Hg3W8Se16 in P-3m1, No. 164; MPB, on r2SCAN+rVV10 with the gap of HSE06; smallest centre-to-centre separation of a waveguide pair at λ = 1550 nm: 964 nm
zinc oxide (ZnO) in P63mc, No. 186; r2SCAN; cell volume per atom: 11.8 Å3/atom
Ag4Zn in I4/m; r2SCAN, at 300 K with vibrations; mean atomic volume at room temperature (r²SCAN, lattice vibrations included): 16.99 Å3/atom
DyHS in P-6m2; r2SCAN+rVV10; cell volume per atom: 14.8 Å3/atom